Simulation summary

[r2SCAN] NiAuSn4 in P4/mmm, No. 123, lattice fixed to that of NiAuIn4: DOS within ~0.2 eV of EF = 0.371 states/eV per atom